According to hybrid DFT (HSE06), the Be(Al)–Mg(Al) complex in aluminum nitride (charge -1, spin 1/2, about Cs symmetry, nucleus: Al with 4 N at 1.87 to 1.92 Å, 2.79 Å from the atom with the most spin) (remark: the isotropic part lacks core polarization) has a ²⁷Al isotropic hyperfine coupling constant of 2.92 MHz and an axial part b of the aluminum-27 hyperfine interaction (A∥ = A_iso + 2b) of 0.36 MHz.

At the DD-PBE0 on HSE06 geometries level, the Ga(Al)–Mg(Al) complex in θ-alumina (charge 0, spin 1/2, on the Al site with 4 O at a mean 1.77 Å and the Al site with 6 O at a mean 1.93 Å, about C1 symmetry, nucleus: Al with 4 O at 1.73 to 1.82 Å, 1.82 Å from the atom with the most spin) (remark: HSE06, which gave the structure, may spread the hole too far; the isotropic part lacks core polarization) shows a ²⁷Al isotropic hyperfine coupling constant of -23.3 MHz and an axial part b of the aluminum-27 hyperfine interaction (A∥ = A_iso + 2b) of 1.38 MHz.